MgAu6Zn5 (C2/m), neutral Zn vacancy (site 1 of 3), 24-atom cell by HSE06 (remark: doubtful) => density of states within about 0.4 eV of the Fermi level 0.207 states/eV per atom
ScPdGa4 (P21/m), neutral Pd on the Ga site (Pd_Ga) (6-fold site), 24 atoms/cell by r2SCAN => density of states within about 0.4 eV of the Fermi level 0.317 states/eV per atom
YAu2GaAl (P4/nmm) by AM05 => density of states within about 0.4 eV of the Fermi level 0.449 states/eV per atom
gamma-CuTi-type TiAg, Bi atom occupying a Ti lattice site (Bi_Ti), on 1 of 16 sublattice sites by PBEsol => density of states within about 0.4 eV of the Fermi level 0.627 states/eV per atom
Pd8Cd5Au3Bi2 (Cm) by HISS => density of states within about 0.4 eV of the Fermi level 0.281 states/eV per atom
Sr2Au3Ga4Sb (C222), Zn substituting for Ga (site 1 of 3), 1 in 12 by r2SCAN+SOC => density of states within about 0.4 eV of the Fermi level 0.375 states/eV per atom
MgPtTe (F-43m) by LAK => density of states within about 0.4 eV of the Fermi level 0.139 states/eV per atom
Ca2Cu4Si3P (P4mm), neutral Si-on-P antisite, 40-atom cell by r2SCAN+D4 => density of states within about 0.4 eV of the Fermi level 0.262 states/eV per atom
Pd4Ag (R-3m), neutral Pd vacancy (next to 3 Ag and 9 Pd), 35-atom cell by HSE06 => density of states within about 0.4 eV of the Fermi level 0.963 states/eV per atom
Sr2Pd4As3 (I-4m2), Au atom occupying a Pd lattice site (Au_Pd) (3-fold site), on 1 of 20 sublattice sites by HSE06 => density of states within about 0.4 eV of the Fermi level 0.273 states/eV per atom
Y4CoPd (C2/c) by r2SCAN => density of states within about 0.4 eV of the Fermi level 1.042 states/eV per atom
Mg5Pd (P4/mmm) by r2SCAN => density of states within about 0.4 eV of the Fermi level 0.335 states/eV per atom
ScHfN2 (P63/mmc) by HISS => density of states within about 0.4 eV of the Fermi level 0.220 states/eV per atom
Ru2PtNiAl4 (P4/mmm), Co atom occupying a Ni lattice site (Co_Ni), on 1 of 4 sublattice sites by r2SCAN => density of states within about 0.4 eV of the Fermi level 0.288 states/eV per atom, spin polarisation near the Fermi level 0.05 %, net spin moment of the cell 0.932 μB, largest spin moment on one atom 1.116 μB
Ti4Ni2O (Fd-3m), Mn substituting for Ni, 1 in 8 by r2SCAN+rVV10 => density of states within about 0.4 eV of the Fermi level 0.812 states/eV per atom, spin polarisation near the Fermi level 11.72 %, net spin moment of the cell 5.036 μB, largest spin moment on one atom 2.779 μB
ordered Ge2.5Si1.5C3 (Cm) by HSEsol => density of states within about 0.4 eV of the Fermi level 0.092 states/eV per atom